Calculated properties

| formula | symmetry | method | remark | ΔH_mix relative to Pd3Ag (Cmmm) and Pt3Ag (Cmmm) [meV atom⁻¹] |
|---|---|---|---|---|
| Ag2Pt3Pd3 | C2/m | r2SCAN+D3(BJ)-ATM | doubtful | -10.22 |